SrAgCu(11-20) (space group P-6m2), slab thickness = 11.2 Å by DFT (PBEsol) → computed electronic band gap 0.00 eV
CuIn2Sn2 (space group C2/c) by PET-OMAD-S (machine-learned potential) → ΔEf -0.01 eV/atom
WPt3 (space group P63/mmc) by r²SCAN+D3(BJ)+SOC → ΔEf -0.20 eV/atom
MoPd5(0 1 0) (space group Cmmm), slab thickness = 17.4 Å by PET-MAD-S 1.6 (machine-learned potential) → surface energy σ 1.48 J/m^2
Al2InGaP3Sb (space group Amm2) by r²SCAN+rVV10+SOC (remark: doubtful) → conduction-band effective mass 0.22 mₑ
Mg2HgZnS4(11-20) (space group P3m1), slab thickness = 8.0 Å by hybrid DFT (HSE06) → CBM depth below vacuum 3.63 eV
K2VBr6(1 1 1) (space group Fm-3m), slab thickness = 17.6 Å by hybrid DFT (HSE06) (remark: doubtful) → computed electronic band gap 1.61 eV
PdNiCu4, slab cut parallel to the (110) plane, approximately 9 Å thick, with Au on the outermost Cu sites by HLE17 → DOS near EF (about ±0.2 eV) 0.381 states/eV per atom
HT-TiPtGe (space group Pnma) by PET-MAD-S 1.6 (machine-learned potential) (remark: without LO-TO splitting) → maximum zone-center phonon frequency (no LO-TO splitting) 296 cm-1
Ta10Ga6N (space group P-31m), aluminum atom occupying a gallium lattice site, 1 of 12 replaced by DFT (r2SCAN) (remark: doubtful: the average over energy may be far from the value at the Fermi level itself, and can even change the other way) → DOS near EF (about ±0.4 eV) 0.374 states/eV per atom
LiLuF4 (space group I41/a), (101) surface, 9.2 Å film by r²SCAN+SOC → computed minimum direct band gap 6.500 eV [experimental value: bulk LiLuF4 (scheelite, I41/a): band gap = 10.4 eV (single crystal)]
MgNi2In4(10-11) (space group R-3m), slab thickness = 3.7 Å by HSE12s → computed electronic band gap 0.00 eV
Ca3Au4Zn2In2 (space group P-3m1), neutral zinc self-interstitial, 33 atoms per supercell by DFT (r2SCAN) → DOS near EF (about ±0.4 eV) 0.420 states/eV per atom
NbSe2Br2 (space group C2/m) by HISS+SOC → computed electronic band gap 2.23 eV
Hf4Se5S3 (space group Pm) by optB88-vdW → V/N 24.7 Å³ per atom
CdHgTe2(11-20) (space group P3m1), slab thickness = 11.5 Å by hybrid DFT (HSE06) → ionization potential (IP) 5.58 eV